Calculations on BiCFN₂ (space group Cmcm, No. 63) with GGA-PBEsol yield a static k value of 120.8.

Calculations on potassium hexafluoroaluminate (K₃AlF₆) (space group R3̄, No. 148) with PBEsol+D3(BJ) yield a calculated smallest direct gap of 6.981 eV.

With DFT-LDA, we obtain for Fe₂Na₂OSe₂ (space group I4/mmm, No. 139) (spins parallel) (remark: doubtful) an atomic volume of 15.4 Å³ per atom.

With r²SCAN, we obtain for diaboleite (Cl₂CuH₄O₄Pb₂) a net spin moment of 0.08 Bohr magnetons per atom.

Calculations on As₄BIn₅P₂ (space group P4mm, No. 99) with MACE-MPA-0 (machine-learned potential) yield a softest optical mode frequency at q = 0 (negative if unstable) of -513.4 1/cm.

With r²SCAN, we obtain for LiMnOSb (space group Pmma, No. 51) a ρ of 5.001 g/cm^3, a mean distance to the closest neighbouring atom of 2.116 Å, an a of 6.035 Å, a unit cell dimension b of 3.248 Å, a lattice parameter c of 6.763 Å and an average Sb-site bond length (15 nearest neighbors) of 3.157 Å.

Calculations on MgPbSnTe₃ (space group Imm2, No. 44) with HSE yield a formation energy per atom of -0.54 eV atom⁻¹.

Calculations on Cu₃Pt (space group Pmm2, No. 25) with r²SCAN yield an average DOS within approximately ±0.2 eV of the Fermi level of 0.327 states/eV per atom and a mean Fermi velocity ⟨vF⟩ of 6.573 10⁵ m/s.